DFT results

- Sr2Ir2Zn3Cd intermetallic (space group Pm): HSE06 D(E) averaged from about 0.4 eV below to about 0.4 eV above EF 0.410 states/eV per atom, ΔH_mix relative to SrIrZn2 (R3m) and SrIrCd2 (R3m) 28.01 meV per atom
- TaSeS (space group P2/m), on the lattice of PtSeS: SCAN+rVV10 D(E) averaged from about 0.4 eV below to about 0.4 eV above EF 0.594 states/eV per atom
- ZnCd5O6 (space group R32): OFR2 D(E) averaged from about 0.4 eV below to about 0.4 eV above EF 0.219 states/eV per atom
- Y6AsPSe4 (space group C2/m): N12 D(E) averaged from about 0.4 eV below to about 0.4 eV above EF 0.400 states/eV per atom
- yttrium hafnium zirconium nitride (Y4HfZrN6) (space group C2/m), -3.6% biaxial strain in the (001) plane: TM D(E) averaged from about 0.4 eV below to about 0.4 eV above EF 0.186 states/eV per atom
- calcium indium gallium oxide (Ca6InGaO2) (space group Fm-3m): PBEsol D(E) averaged from about 0.4 eV below to about 0.4 eV above EF 0.563 states/eV per atom, maximum phonon frequency at Γ (simulation cell) 334.5 cm-1
- Hg4Si3GeTe4 (space group P3m1): rVV10 D(E) averaged from about 0.4 eV below to about 0.4 eV above EF 0.224 states/eV per atom, Voigt–Reuss–Hill shear modulus 8.53 GPa, Hill Young's modulus EH 21.26 GPa, C11 31.06 GPa, C12 -4.60 GPa, C13 15.92 GPa
- hafnium tin antimonide (Hf2SnSb3) (space group P-4m2): AM05 D(E) averaged from about 0.4 eV below to about 0.4 eV above EF 0.351 states/eV per atom